SevenNet-l3i5 (machine-learned potential) run on Al2NP in Pmn21, no. 31, point defect H_{i}⁰, 32-atom cell, chemical potentials of the pure elements finished: formation energy = 0.26 eV
PET-MAD-S 1.6 (machine-learned potential) run on Al4SSe5 in Cm, no. 8 finished: bulk modulus = 33 GPa